Calculated properties

- B8 BaO, -2.4% biaxial strain in the (11-20) plane: DFT-r2SCAN cell volume per atom 20.0 Å3/atom
- trigonal CaMn₂O₈ (calcium manganese oxide) [P3̄m1]: PET-OMat-S+D3(BJ) (machine-learned potential) cell volume per atom 14.9 Å3/atom